Computed values

According to r2SCAN+rVV10, the etch step (*Ge)3GeF + H2O(g) → (*Ge)3Ge(OH) + HF(g) (H2O replacing F) on Ge(111), with one F on each top Ge atom (1.25 nm² cell) has a Ge-O distance at the transition state (a bond that the reaction forms) of 1.97 Å, a F-H distance at the transition state (a bond that the reaction forms) of 1.47 Å, a O-H distance at the transition state (a bond that the reaction breaks) of 1.03 Å, a Ge-F distance at the transition state (a bond that the reaction breaks) of 2.29 Å and a lower bound on the transition state's imaginary frequency of 196 cm-1.